Calculated properties

At the DFT-PBEsol level, a neutral Ti vacancy in Ti2PdN (space group P63/mmc) (32-atom cell) shows a density of states within about 0.4 eV of the Fermi level of 0.745 states/eV per atom.
At the DFT-PBEsol level, Pd incorporated on the Cu sublattice (site 2 of 5) in Co3Ni2Cu5 (space group P3m1) (5% Pd substitution) shows a density of states within about 0.4 eV of the Fermi level of 0.761 states/eV per atom and a largest spin moment on one atom of 1.749 μB.
At the DFT-r2SCAN level, Sr2Rh4Sn3Bi (space group P-4m2) shows a density of states within about 0.4 eV of the Fermi level of 0.565 states/eV per atom.
At the r2SCAN+D3(BJ)-ATM+SOC level, A15 Mo3Si shows a density of states within about 0.4 eV of the Fermi level of 0.463 states/eV per atom.
According to N12, N incorporated on the O sublattice (site 1 of 4) in MgW2O6 (space group Pmn2_1) (1 in every 24 substituted) has a density of states within about 0.4 eV of the Fermi level of 0.331 states/eV per atom.
At the SCAN level, Sb substituting for Ru in NbRu2Al (space group Fm-3m) (12.5% Sb) shows a density of states within about 0.4 eV of the Fermi level of 0.650 states/eV per atom.
At the DFT-PBEsol level, Ca2Au3Ga4Al (space group C222) shows a density of states within about 0.4 eV of the Fermi level of 0.403 states/eV per atom.
At the DFT-r2SCAN level, Ba5Zn6 (space group P-6m2) shows a density of states within about 0.4 eV of the Fermi level of 0.809 states/eV per atom.